DFT results

the (112̄0) ScTe₂Sb₃Se surface (R3m) (film 10.4 angstroms in thickness) was studied in DFT-PBE, where its mean distance to the closest neighbouring atom equals 2.784 angstrom, its geometric slab thickness excluding atomic radii equals 10.82 angstrom and its smallest interatomic separation equals 2.574 angstrom.